Simulation summary

Cu2SiO3 (Cmc21)
functional: PBEsol
bulk modulus K: 66 GPa

ordered Cd0.5Zn0.5O (R3m)
functional: PET-OMAD-S (machine-learned potential)
bulk modulus K: 116 GPa

VRuSi (F-43m)
functional: PBEsol
bulk modulus K: 199 GPa

Au (gold)
functional: r2SCAN
bulk modulus K: 155 GPa
experiment: bulk modulus 180 GPa (fcc)